Simulation summary

monoclinic Co3Ni5 (space group P2/m) was studied in PET-OMat-S (machine-learned potential), where its formation energy per atom equals 0.0 eV atom⁻¹.
Within DFT (r2SCAN), orthorhombic LuSc3S3O4 (space group Amm2) is found to have a formation energy per atom of -3.0 eV atom⁻¹.